Compound; Symmetry; System; Functional; Remark; Tensile σ_ideal (first true-stress peak) [GPa]; ε_eng at peak tensile stress [%]; Relative change in theoretical tensile strength σth vs. the pure host [%]
Mo; Im-3m, cubic; ordered alloy formed by replacing 1 out of every 16 Mo atoms with Bi, neutral Mo15Bi supercell, space group Pm-3m, uniaxial tension along [100], transverse stresses relaxed; PBEsol; "not checked against measurements; earlier instabilities weren't tested"; 20.9; 12.5; -30.7